According to r²SCAN, the dilute limit of Cr doping in MnGa4 [Im-3m] (remark: it replaces Mn) has a ΔH_sol at saturation of 0.02 eV, a volume change of 2.0 Å³ per solute atom and an impurity magnetic moment of 1.4 μB.
At the r²SCAN level, the dilute limit of Ca doping in PrPdZn [P-62m] (remark: it replaces Pr) shows a ΔH_sol at saturation of 0.16 eV and a volume change of -3.2 Å³ per solute atom.